rev-vdW-DF2 gives the O-transfer step from adsorbed MoOCl4 to the Mo(321) surface, MoOCl4* → MoCl4* + O* (remark: this method missed its lab check; it probably has a faster way to split; only an estimate, as no saddle converged; further bonds break past the saddle) an energy barrier for the surface reaction from the adsorbed initial state of 0.28 eV and an Ea,app (from the gas-phase reactant) of -6.59 eV.
r2SCAN+rVV10//rev-vdW-DF2 gives the H-transfer step from adsorbed CCHCHCHCHCC to the Ru(10-15) surface, CCHCHCHCHCC* → CCHCHCCHCC* + H* (remark: the same calculation in rev-vdW-DF2 missed its lab check) an energy barrier for the surface reaction from the adsorbed initial state of 0.51 eV.
r2SCAN+rVV10//rev-vdW-DF2 gives the dissociation step *Ir(CH2CHCH2)2(CH2CCH2) → *Ir(CH2CHCH2)2 + *CH2CCH2 on the (211) facet of Ir (remark: the same calculation in rev-vdW-DF2 missed its lab check) an energy barrier for the surface reaction from the adsorbed initial state of 0.07 eV.
optB88-vdW//rev-vdW-DF2 predicts that CH3CCHCCH2(ads) → CH2CCHCCH2(ads) + H(ads) on Si-terminated PtSi(011) (axes b < a < c) (remark: the same calculation in rev-vdW-DF2 missed its lab check) has an energy barrier for the surface reaction from the adsorbed initial state of 1.67 eV.